First-principles data

Crystal & Space group & Case & Theory & ¹³C hyperfine A-tensor eigenvalue closest to zero [MHz] & Middle principal component of the carbon-13 HFC tensor (ordered by magnitude) [MHz] & A(¹³C) principal value (largest in magnitude) [MHz] & Core spin-polarisation contribution to the ¹³C Fermi contact term [MHz] \\
\hline
cubic diamond (C) & - & substitutional beryllium impurity complexed with a substitutional nitrogen impurity, charge 0, spin 1/2, about Cs symmetry, nucleus: C with 4 C at 1.53 to 1.55 Å, 2.41 Å from the atom with the most spin & HSE & 13.2 & 13.6 & 28.0 & -5.06 \\
3C-SiC & - & zinc on the silicon site, 3C polytype, charge +1, spin 3/2, about Td symmetry, nucleus: C with 3 Si at 1.87 Å and 1 Zn at 2.07 Å, with the most spin, mean of 4 alike & HSE & -0.76 & -0.76 & 37.2 & -16.7 \\
monoclinic HfO2 & P21/c & C on O's site next to Lu on Hf's site, charge +2, spin 1/2, on the O site with 3 Hf at a mean 2.08 Å, about C1 symmetry, nucleus: C with 2 O at 1.37 to 1.41 Å, 2 Hf at 2.30 to 2.50 Å and 1 Lu at 2.65 Å, part of the defect and with the most spin & HSE & 21.3 & 24.3 & 201 & -65.7 \\